Task: estimate the PBE result for Ta2Cu (space group P4/mmm).
Answer: bulk modulus K 163 GPa